DFT results

According to r2SCAN + T-matrix and Boltzmann transport, Sn on C's site in 3C-SiC (F-43m) (charge +3, 3 unpaired electrons, no free-carrier scattering, 1e20 defects/cm³) (remark: this method missed its lab check on dopants that give free carriers; the defect's scattering is probably a little low; leaves out scattering by the defect's spin or reorientation; may not be converged in the phonon mesh) has a relative reduction in κ_ph (300 K) of 65 % and a 1/κ_defective − 1/κ_pristine at room temperature of 3.7 m K/kW.
At the r2SCAN + T-matrix and Boltzmann transport level, platinum replacing aluminum (Pt(Al)) in w-aluminum nitride (charge state +1, 2 unpaired electrons, free-carrier scattering neglected, defect concentration 1 × 10²⁰ cm⁻³, directionally averaged) (remark: this method missed its lab check on dopants that give free carriers; the defect's scattering is probably a little low; leaves out scattering by the defect's spin or reorientation) shows a relative reduction in κ_ph (300 K) of 69 % and a 1/κ_defective − 1/κ_pristine at room temperature of 6.5 m K/kW.